gas-phase reaction AlH2(EtCp) → AlH(EtCp) + H by CCSD(T)//PBE0-D3(BJ) (remark: not checked against measurements) → ΔH$_{rxn}$ at 298 K 336.0 kJ/mol
gas-phase reaction PdCp(allyl) + HF → Pd(allyl)F + CpH by CCSD(T)//PBE0-D3(BJ) (remark: not checked against measurements) → heat of reaction at 298 K (ΔH, negative if exothermic) 117.6 kJ/mol